Simulation summary

r2SCAN on HSE06 geometries predicts that a gold substitutional in germanium (at the measured lattice, charge 0, spin 1/2, about Cs symmetry, nucleus: Ge with 4 Ge at 2.44 to 2.45 Å, 4.0 Å from the atom with the most spin, mean of 2 alike) (remark: sensitive to the k-mesh; the isotropic part lacks core polarization) has an isotropic hyperfine coupling A_iso of the ⁷³Ge nucleus of -5.02 MHz and a b(⁷³Ge) (hyperfine tensor with A∥ = a + 2b) of -1.06 MHz.

HSE06 hybrid DFT predicts that a hafnium-on-germanium substitution complexed with a hafnium-on-germanium substitution in alpha-quartz germanium(IV) oxide (P3121, No. 152) (charge +1, spin 1/2, about C1 symmetry, nucleus: Ge with 4 O at 1.72 to 1.75 Å, 3.68 Å from the atom with the most spin) (remark: a lower, rearranged state exists; the isotropic part lacks core polarization) has an isotropic hyperfine coupling A_iso of the ⁷³Ge nucleus of 2.28 MHz and a b(⁷³Ge) (hyperfine tensor with A∥ = a + 2b) of -0.10 MHz.

PBEsol on HSE06 geometries predicts that a germanium-on-gallium substitution complexed with an iron-on-gallium substitution in monoclinic gallium sesquioxide (charge 0, spin 2, on the Ga site with 4 O at a mean 1.84 Å and the Ga site with 6 O at a mean 2.00 Å, about C1 symmetry, nucleus: Ge with 4 O at 1.73 to 1.78 Å, part of the defect, 3.32 Å from the atom with the most spin) (remark: the isotropic part lacks core polarization) has an isotropic hyperfine coupling A_iso of the ⁷³Ge nucleus of -1.71 MHz and a b(⁷³Ge) (hyperfine tensor with A∥ = a + 2b) of 0.07 MHz.

r2SCAN on HSE06 geometries gives a nickel-on-silicon substitution in zinc blende Si0.5Ge0.5 (an ordered alloy, charge -2, spin 1, about C3v symmetry, nucleus: Ge with 1 Ni at 2.33 Å and 3 Si at 2.39 to 2.41 Å, 2.33 Å from the atom with the most spin, mean of 3 alike) (remark: the isotropic part lacks core polarization) an isotropic hyperfine coupling A_iso of the ⁷³Ge nucleus of -34.2 MHz and a b(⁷³Ge) (hyperfine tensor with A∥ = a + 2b) of -2.18 MHz.

HSE06 hybrid DFT gives a germanium-on-phosphorus substitution in gallium monophosphide (charge 0, spin 1/2, about C1 symmetry, nucleus: Ge with 4 Ga at 2.38 to 2.52 Å, part of the defect and with the most spin) (remark: sensitive to the k-mesh; the isotropic part lacks core polarization) an isotropic hyperfine coupling A_iso of the ⁷³Ge nucleus of 7.52 MHz and a b(⁷³Ge) (hyperfine tensor with A∥ = a + 2b) of -15.7 MHz.